Simulation summary

substitutional fluorine impurity (F_O) in amorphous In-Ga-Zn-O of composition In:Ga:Zn = 1:1:4, O site with d(O–Ga) = 1.82 Å and d(O–Zn) = 1.90, 1.94 Å in the defect-free cell, ε$_F$ at CBM, μ = ½E(F$_2$) and ½E(O$_2$)
functional: DFT-r2SCAN
remark: a learned potential made the glass; not checked against measurements; one site in one model
formation energy at charge +1: -0.65 eV
formation energy at charge -1: 0.53 eV

CCC adsorbed on Mo(110)
functional: optB88-vdW//rev-vdW-DF2
remark: the same calculation in rev-vdW-DF2 missed its lab check
E$_f$ (vs. CH$_4$(g), H$_2$(g)): 3.34 eV

substitutional chlorine impurity (Cl_O) in amorphous InGaZnO$_4$ prepared by melt quenching at 3 K/ps, O site with d(O–Zn) = 1.99 Å and d(O–In) = 2.03, 2.05 Å in the defect-free cell, ε$_F$ at CBM, μ = ½E(Cl$_2$) and ½E(O$_2$)
functional: HSE06 (relaxed in HSE06)
remark: a learned potential made the glass; not checked against measurements; one site in one model; includes a lasting rearrangement of the glass
formation energy at charge -1: 2.67 eV

Al(N(CH3)3) adsorbed on Ir(111)
functional: optB88-vdW//rev-vdW-DF2
remark: the same calculation in rev-vdW-DF2 missed its lab check
formation energy relative to Al(s), CH$_4$(g), NH$_3$(g) and H$_2$(g): -0.60 eV

CCN on Ni-terminated delta-Ni$_2$Si(100) (axes b < a < c)
functional: optB88-vdW//rev-vdW-DF2
remark: the same calculation in rev-vdW-DF2 missed its lab check
formation energy relative to CH$_4$(g), NH$_3$(g) and H$_2$(g): 4.61 eV

CCHNC* on Co/Si-terminated CoSi(100)
functional: optB88-vdW//rev-vdW-DF2
remark: the same calculation in rev-vdW-DF2 missed its lab check
formation energy relative to CH$_4$(g), NH$_3$(g) and H$_2$(g): 5.12 eV

CN on Pt(111)
functional: rev-vdW-DF2
remark: this method missed its lab check
formation energy relative to CH$_4$(g), NH$_3$(g) and H$_2$(g): 2.64 eV

Cp adsorbed on Al-terminated Al3Ti(110)
functional: optB88-vdW//rev-vdW-DF2
remark: the same calculation in rev-vdW-DF2 missed its lab check
E$_f$ (vs. CH$_4$(g), H$_2$(g)): 5.11 eV

Al(CH3CH(CH2)CH3)(EtCp) adsorbed on Al/Ir-terminated IrAl(110)
functional: rev-vdW-DF2
remark: this method missed its lab check
E$_f$ [reference phases: Al(s), CH$_4$(g), H$_2$(g)]: 6.17 eV

interstitial N$_2$ in a-InGaZnO with In:Ga:Zn = 2:1:1, site: beside a void, form at q = 0: N$_2$ molecule, metal bonds: none on either N, E$_C$ − E$_F$ = 0 eV, reference: N$_2$(g)
functional: DFT-HSE06
remark: a learned potential made the glass; not checked against measurements; without dispersion; one site in one model
formation energy at charge 0: 0.18 eV

substitutional chlorine impurity (Cl_O) in an amorphous oxide of In and Zn in the atomic ratio 5:1, at an O site with original In–O bond lengths of 2.10, 2.11 and 2.15 Å, E$_F$ at the CBM, referenced to ½Cl$_2$ and ½O$_2$
functional: DFT-r2SCAN
remark: a learned potential made the glass; not checked against measurements; one site in one model; may include the glass's own relaxation
formation energy at charge +1: 0.66 eV

star-C4 adsorbed on Ni/Si-terminated NiSi(111), star-C4: three bare carbon atoms around a fourth
functional: optB88-vdW//rev-vdW-DF2
remark: the same calculation in rev-vdW-DF2 missed its lab check; the surface itself rearranges
E$_f$ (vs. CH$_4$(g), H$_2$(g)): 8.14 eV

oxygen vacancy (V_O) close to the interface between amorphous Al$_2$O$_3$ and amorphous InGaZn$_4$O$_7$, a-InGaZn$_4$O$_7$ side, 5.0 Å from interface 1, local coordination 1 Ga + 3 Zn, Fermi level at the valence band maximum of a-InGaZn$_4$O$_7$, O$_2$ molecule reference
functional: DFT-r2SCAN
remark: one site in one model; includes a wider rearrangement of the stack; a lower structure may be missing; not checked against measurements
formation energy of the defect with charge q = +2: 1.23 eV

Ru(CH2C(CH)CH2)(CO)3 adsorbed on Ru/Si-terminated CsCl-type RuSi(110)
functional: rev-vdW-DF2
remark: this method missed its lab check
formation energy relative to Ru(s), CH$_4$(g), H$_2$O(g) and H$_2$(g): 8.63 eV

substitutional nitrogen impurity (N_O) in an amorphous oxide of In and Ga in the atomic ratio 3:1, O site with d(O–Ga) = 1.82 Å and d(O–In) = 2.23, 2.24 Å in the defect-free cell, ε$_F$ at CBM, μ = ½E(N$_2$) and ½E(O$_2$)
functional: HISS
remark: a learned potential made the glass; not checked against measurements, and a related check on crystals missed; one site in one model
formation energy at charge +1: 5.46 eV
formation energy at charge -1: 3.77 eV

O_i in a-In-Ga-O (In:Ga = 1:1), site forming a peroxide in charge state 0, one O bonded to Ga (1.90 Å) and In (2.43 Å), the other to two In (2.12 and 2.14 Å), Fermi level at the CBM, relative to ½O$_2$
functional: DFT-HSE06
remark: a learned potential made the glass; not checked against measurements, and a related check on crystals missed; a single hole may be bound too weakly; one site in one model
formation energy at charge -1: 0.71 eV

Ti(HCl)NCl$_3$* on N/Ti-terminated TiN(100)
functional: r2SCAN+rVV10//rev-vdW-DF2
remark: the same calculation in rev-vdW-DF2 missed its lab check; some starts fell apart, so it may be short-lived
formation energy relative to Ti(s), HCl(g), NH$_3$(g) and H$_2$(g): -7.76 eV

CoCp(CO) adsorbed on Co/Si-terminated CoSi2(110)
functional: r2SCAN+rVV10//rev-vdW-DF2
remark: the same calculation in rev-vdW-DF2 missed its lab check
formation energy relative to Co(s), CH$_4$(g), H$_2$O(g) and H$_2$(g): 6.54 eV

substitutional fluorine impurity (F_O) in an amorphous oxide of Ga and Zn in the atomic ratio 1:1, O site with d(O–Ga) = 1.80 Å and d(O–Zn) = 1.85, 1.96 Å in the defect-free cell, ε$_F$ at CBM, μ = ½E(F$_2$) and ½E(O$_2$)
functional: HSE06 (relaxed in HSE06)
remark: a learned potential made the glass; not checked against measurements; one site in one model; includes a lasting rearrangement of the glass
formation energy at charge +1: -0.06 eV

Al(acac)(CH$_3$) on the Ru(10$\bar{1}$5) surface, acac: acetylacetonate
functional: rev-vdW-DF2
remark: this method missed its lab check; some starts fell apart, so it may be short-lived
formation energy relative to Al(s), CH$_4$(g), H$_2$O(g) and H$_2$(g): 1.11 eV

atomic H adsorbed on Al-terminated RuAl(100) precovered with 9.3 Al per nm², 1.07 nm² surface supercell
functional: rev-vdW-DF2
remark: this method missed its lab check on clean surfaces
energy of formation from H$_2$(g): -0.09 eV
adsorption energy difference from the bare surface (positive if weaker): 0.11 eV

SiBr on a C54 TiSi$_2$(131) surface terminated by both Si and Ti atoms (indexed with a < b < c)
functional: r2SCAN+rVV10//rev-vdW-DF2
remark: the same calculation in rev-vdW-DF2 missed its lab check; some starts fell apart, so it may be short-lived
formation energy relative to SiH$_4$(g), HBr(g) and H$_2$(g): -1.40 eV

CH3N(C)CHCNC adsorbed on Co(0001)
functional: optB88-vdW//rev-vdW-DF2
remark: the same calculation in rev-vdW-DF2 missed its lab check
formation energy relative to CH$_4$(g), NH$_3$(g) and H$_2$(g): 7.04 eV

CHCHCH adsorbed on Ni(111)
functional: optB88-vdW//rev-vdW-DF2
remark: the same calculation in rev-vdW-DF2 missed its lab check
E$_f$ (vs. CH$_4$(g), H$_2$(g)): 3.05 eV